substitutional P on an In site near the Al2O3/InP(001) interface with In-terminated InP, InP side of interface 1 (upper cation-terminated (001) face, against Al2O3), 0.9 Å deep, coordinated by 2 O + 2 P by r²SCAN (remark: one site in one model; shallow levels aren't counted; includes a wider rearrangement of the stack) => most stable defect charge state with the Fermi energy at the valence-band maximum of InP 2 e, stable charge state at the CBM of InP 0.00 e
an In dangling bond (backed by two P and one O) with added F near the interface of HfO2 on In-terminated InP(001), 1.0 Å into the InP from interface 2, the lower cation-terminated (001) face of InP against HfO2 by r²SCAN (remark: one site in one model; shallow levels aren't counted; a lower structure may be missing; the passivant doesn't stay bonded at the defect; the defect moves or rebonds away from this site; its depth differs with its charge) => most stable defect charge state with the Fermi energy at the valence-band maximum of InP 2 e, stable charge state at the CBM of InP 0.00 e